{"formula": "amorphous In-Ga-Zn-O (In:Ga:Zn = 1:3:6)", "case": "Zn atom (neighbours O at 1.93, 1.95, 1.98 and 2.16 Å; nearest metal Ga at 2.76 Å; 4.8 Å from the defect) at an O vacancy (charge +1; the missing O was bonded to 2 Ga and 2 Zn; nearest metals Ga at 1.8 Å, Zn at 2.2 Å, Zn at 2.4 Å, Ga at 3.0 Å and Zn at 3.1 Å)", "xc": "r²SCAN", "remark": "a learned potential made the glass; it may ionize in a larger cell; this form is never the stable one in HSE06", "l = 0 component of the spin population in the atom's PAW augmentation sphere [electrons]": 0.008, "p component of the local spin magnetization in the PAW sphere [electrons]": 0.005, "d contribution to the atomic spin moment inside the PAW sphere [electrons]": 0.003}
{"formula": "InGaZnO4 in a low-density amorphous state at 5.53 g/cm³", "case": "O atom (neighbours Zn at 1.93 Å (which has 3 O), Zn at 1.98 Å (4 O), Zn at 2.07 Å (5 O), In at 2.41 Å (6 O); 4.96 Å from the defect) at an O vacancy holding one H (charge 0; as H on metal; the missing O was bonded to 3 In and 1 Ga; nearest metals Ga at 1.9 Å, In at 2.6 Å, In at 2.6 Å, In at 3.2 Å and Ga at 3.2 Å)", "xc": "r²SCAN", "remark": "a learned potential made the glass; this form is never the stable one in HSE06", "l = 0 component of the spin population in the atom's PAW augmentation sphere [electrons]": 0.003, "p component of the local spin magnetization in the PAW sphere [electrons]": 0.075}